Calculated properties

r²SCAN predicts that Ba$_{2}$HgTaO$_{6}$ in Fm$\bar{3}$m, cubic has a r.m.s. velocity on the Fermi surface of 4.64 10⁵ m/s, an a-axis plasma energy ħω_p of 3.33 eV, a plasma frequency along the b axis of 3.33 eV and an ω$_{p}$,c of 3.33 eV.
r²SCAN predicts that β′-TaRu has a r.m.s. velocity on the Fermi surface of 5.61 10⁵ m/s.
r²SCAN gives Zn$_{5}$Ga$_{3}$Al$_{3}$ in R3m, rhombohedral a r.m.s. velocity on the Fermi surface of 11.45 10⁵ m/s, an a-axis plasma energy ħω_p of 8.80 eV, a plasma frequency along the b axis of 8.80 eV and an ω$_{p}$,c of 7.60 eV.
r²SCAN gives CsCl-type zirconium cobalt a r.m.s. velocity on the Fermi surface of 5.64 10⁵ m/s, an a-axis plasma energy ħω_p of 5.11 eV, a plasma frequency along the b axis of 5.11 eV and an ω$_{p}$,c of 5.11 eV.
r²SCAN predicts that Ti$_{3}$V$_{2}$Sn$_{3}$ in P6$_{3}$/mcm, hexagonal has a r.m.s. velocity on the Fermi surface of 1.95 10⁵ m/s, an a-axis plasma energy ħω_p of 1.19 eV, a plasma frequency along the b axis of 1.19 eV and an ω$_{p}$,c of 2.28 eV.
r²SCAN predicts that Ti2InN in P4/nmm has a r.m.s. velocity on the Fermi surface of 2.60 10⁵ m/s, an a-axis plasma energy ħω_p of 2.18 eV, a plasma frequency along the b axis of 2.18 eV, an ω$_{p}$,c of 2.29 eV and an anisotropy ratio of the plasma frequency (max/min) of 1.05.
r²SCAN gives InSn$_{2}$Se$_{4}$ in R$\bar{3}$m, rhombohedral a r.m.s. velocity on the Fermi surface of 5.23 10⁵ m/s, an a-axis plasma energy ħω_p of 3.30 eV, a plasma frequency along the b axis of 3.30 eV and an ω$_{p}$,c of 2.70 eV.
r²SCAN gives CuAuTe in Pnma, orthorhombic a r.m.s. velocity on the Fermi surface of 5.05 10⁵ m/s, an a-axis plasma energy ħω_p of 1.62 eV, a plasma frequency along the b axis of 2.38 eV and an ω$_{p}$,c of 2.04 eV.
r²SCAN predicts that Zr5S8 in R-3m has a r.m.s. velocity on the Fermi surface of 5.87 10⁵ m/s, an a-axis plasma energy ħω_p of 3.75 eV, a plasma frequency along the b axis of 3.75 eV and an ω$_{p}$,c of 3.47 eV.
r²SCAN predicts that LuTaC$_{2}$ in R$\bar{3}$m, rhombohedral has a r.m.s. velocity on the Fermi surface of 6.82 10⁵ m/s, an a-axis plasma energy ħω_p of 3.53 eV, a plasma frequency along the b axis of 3.53 eV and an ω$_{p}$,c of 3.64 eV.
r²SCAN predicts that Au$_{5}$CdSi in Cmcm, orthorhombic has a r.m.s. velocity on the Fermi surface of 8.07 10⁵ m/s, an a-axis plasma energy ħω_p of 5.56 eV, a plasma frequency along the b axis of 5.00 eV and an ω$_{p}$,c of 4.88 eV.
r²SCAN predicts that PtGa$_{4}$ in Im$\bar{3}$m, cubic has a r.m.s. velocity on the Fermi surface of 10.00 10⁵ m/s, an a-axis plasma energy ħω_p of 7.79 eV, a plasma frequency along the b axis of 7.79 eV and an ω$_{p}$,c of 7.79 eV.
r²SCAN predicts that Lu$_{5}$CN$_{4}$ in I4/mmm, tetragonal has a r.m.s. velocity on the Fermi surface of 4.26 10⁵ m/s, an a-axis plasma energy ħω_p of 3.40 eV, a plasma frequency along the b axis of 3.40 eV and an ω$_{p}$,c of 2.83 eV.
r²SCAN gives ScHfTe3 in Imm2 a r.m.s. velocity on the Fermi surface of 5.26 10⁵ m/s, an a-axis plasma energy ħω_p of 3.92 eV, a plasma frequency along the b axis of 3.41 eV and an ω$_{p}$,c of 2.21 eV.
r²SCAN predicts that rock-salt InSe in Fm-3m has a r.m.s. velocity on the Fermi surface of 9.04 10⁵ m/s, an a-axis plasma energy ħω_p of 6.53 eV, a plasma frequency along the b axis of 6.53 eV and an ω$_{p}$,c of 6.53 eV.
r²SCAN gives AgAuZn$_{2}$ in P4/mmm, tetragonal a r.m.s. velocity on the Fermi surface of 14.68 10⁵ m/s, an a-axis plasma energy ħω_p of 9.28 eV, a plasma frequency along the b axis of 9.28 eV and an ω$_{p}$,c of 8.86 eV.